We ran r²SCAN on r²SCAN+rVV10 geometries on Mg_Ti at the 180° domain wall parallel to (100) in the tetragonal phase of BaTiO₃ (pseudomorphic to SrTiO₃, q = -2, defect coordinates (0.5, 0.5, 0.5) referred to the non-polar parent structure, defect coverage of one per 65 Å² of wall, planar wall displacement) (remark: not checked against measurements) and found that its ΔE‡ for motion of the undefected domain wall, same area of wall is 0.337 eV.
When Zr_Zn at the 180° (21-30) domain wall in wurtzite ZnO (IDB* inversion domain boundary, kinks every 2½ unit cells, wall step by motion of these kinks, defect charge +2, 1 defect per 89 Å² of wall) is calculated with r²SCAN+rVV10 (remark: not checked against measurements), the ΔE‡ for motion of the undefected domain wall, same area of wall is 0.491 eV.
When La_Al at the 180° (10-10) domain wall in wurtzite AlN (IDB* (zigzag) domain wall, total defect charge q = 0, one per 185 Å² of wall area, no bowing or kinks during wall motion) is calculated with r²SCAN+rVV10 (remark: not checked against measurements), the ΔE‡ for motion of the undefected domain wall, same area of wall is 6.034 eV.